According to PBE0-D3(BJ), gaseous Ag(hfac)(PF3) (hfac: hexafluoroacetylacetonato) has an interatomic distance between the central silver atom and the oxygen atom of the ligand of 2.188 Å, an interatomic distance between the central silver atom and the phosphorus atom of the ligand of 2.264 Å, an IAO atomic charge at the Ag center of 0.65 e and a QTAIM atomic charge q(Ag) at the central atom of 0.58 e.